At the AM05 level, Ca2InGaPN (space group No. 44) (remark: doubtful: it includes the strain energy of another functional's geometry) shows a heat of formation of -0.7 eV per atom.

At the r²SCAN+SOC level, ZnPb<sub>3</sub>Se<sub>4</sub> (space group Pm-3m) shows a heat of formation of -0.4 eV per atom.

According to DFT (LDA), Ag4HgGe2S7 (space group Cc) has a heat of formation of -0.3 eV per atom.

According to rVV10, an ultrathin sheet of SbSeCl (space group C2/m) (1L nanosheet) has a heat of formation of -0.5 eV per atom.

At the hybrid DFT (HSE06) level, Mg<sub>2</sub>La<sub>3</sub>Au<sub>3</sub>Sn (space group Amm2) (remark: doubtful: it includes the strain energy of another functional's geometry) shows a heat of formation of -0.8 eV per atom.

According to r²SCAN+rVV10, MgLaZnIn<sub>2</sub> (space group I-4m2) has a heat of formation of -0.4 eV per atom.

According to r²SCAN+rVV10, Ba<sub>2</sub>ZnO<sub>3</sub> (space group C2/c) (remark: doubtful: it includes the strain energy of another functional's geometry) has a heat of formation of -2.5 eV per atom.

At the PET-MAD-S 1.6 (machine-learned potential) level, Zr<sub>2</sub>PtGe<sub>2</sub> (space group C2/m) shows a heat of formation of -1.0 eV per atom.

At the r²SCAN+SOC level, In<sub>5</sub>Al (space group Cmmm) shows a heat of formation of 0.1 eV per atom.

According to r²SCAN+D3(BJ), Ag2HgSiSe2Te2 (space group Aem2) (remark: doubtful: it includes the strain energy of another functional's geometry) has a heat of formation of -0.2 eV per atom.

At the SCAN level, BiSb<sub>6</sub>As (space group R3m) shows a heat of formation of 0.0 eV per atom.

At the DFT (r2SCAN) level, Sc6Sn2S (space group P-3m1) shows a heat of formation of -0.8 eV per atom.

According to rVV10, a sheet of Sc2Se3 (space group R-3m) (1 layer) has a heat of formation of -1.6 eV per atom.

At the PET-MAD-S 1.6 (machine-learned potential) level, ZrTa<sub>2</sub>Ge<sub>6</sub> (space group C222) shows a heat of formation of -0.3 eV per atom.

At the DFT-PBEsol level, SrCa2O3 (space group P-3m1) shows a heat of formation of -3.0 eV per atom.

According to DFT (r2SCAN), ordered Zn<sub>0.75</sub>Cd<sub>0.25</sub>S (space group Pm) has a heat of formation of -0.9 eV per atom.

At the hybrid DFT (HSE06) level, CaPbSn<sub>2</sub>O<sub>6</sub> (space group Amm2) shows a heat of formation of -1.8 eV per atom.

According to DFT (r2SCAN), Ti4TaN4 (space group I4/m) has a heat of formation of -1.7 eV per atom.

According to DFT (r2SCAN), SrInN (space group P4/nmm) has a heat of formation of -0.6 eV per atom.

According to hybrid DFT (HSE06), Cd<sub>2</sub>Zn<sub>3</sub>S<sub>4</sub>Se (space group Imm2) has a heat of formation of -0.9 eV per atom.

According to WC, Sn<sub>2</sub>Ge<sub>2</sub>RuP<sub>4</sub> (space group P1) (remark: doubtful: it includes the strain energy of another functional's geometry) has a heat of formation of -0.2 eV per atom.

According to MS2, Cs<sub>2</sub>BaCd<sub>2</sub>S<sub>4</sub> (space group C2/m) (remark: doubtful: it includes the strain energy of another functional's geometry) has a heat of formation of -1.3 eV per atom.

According to SevenNet-l3i5 (machine-learned potential), Ir<sub>4</sub>Cu (space group I4/m) has a heat of formation of 0.1 eV per atom.

According to SevenNet-0 (machine-learned potential), Ti<sub>2</sub>Pd<sub>5</sub> (space group C2/c) has a heat of formation of -0.6 eV per atom.